DFT results

Task: estimate the PET-OMAD-S (machine-learned potential) result for Ti3P2S3 (P-62m) (remark: without LO-TO splitting).
Answer: maximum zone-center phonon frequency (no LO-TO splitting) 428 cm-1

Task: estimate the DFT-PBEsol result for dhcp Al (P63/mmc) (remark: without LO-TO splitting).
Answer: maximum zone-center phonon frequency (no LO-TO splitting) 317 cm-1